[RPBE] Cl at the Σ9 (114)[1-10] symmetric tilt grain boundary in bcc Mo, 1.19 solute atoms per nm² (remark: the same calculation in r2SCAN missed its lab check): segregation energy at the most stable site, relative to the most stable site in bulk Mo (negative = bound) = -2.23 eV